Calculated properties

[derived from HSE06, and from the study of self-trapping (r2SCAN, with the carrier's self-interaction removed), with any spin-orbit correction] KDyO2 (space group R-3m) (remark: 4f levels left out): calculated conduction band minimum relative to the small hole polaron level, with any spin-orbit correction to E_g = 4.10 eV